Computed values

We ran DFT (r2SCAN) on CaCu2SiS4 in I-42m (remark: signs depend on the cell's orientation) and found that its lattice contribution to the linear electro-optic coefficient r$_{41}$ is 1.31 pm/V and its lattice contribution to the linear electro-optic coefficient r$_{63}$ is 0.40 pm/V. We ran DFT (r2SCAN) on Sr2LaTaN4 in Pmn21 (remark: signs depend on the cell's orientation) and found that its lattice contribution to the linear electro-optic coefficient r$_{33}$ is 4.87 pm/V, its lattice contribution to the linear electro-optic coefficient r$_{23}$ is -2.02 pm/V, its lattice contribution to the linear electro-optic coefficient r$_{13}$ is -2.30 pm/V, its lattice contribution to the linear electro-optic coefficient r$_{42}$ is -0.59 pm/V and its lattice contribution to the linear electro-optic coefficient r$_{51}$ is -0.57 pm/V.